{"compound": "HgGePAs", "space_group": "I2₁2₁2₁", "method": "r²SCAN", "calculated band gap E_g [eV]": 0.00}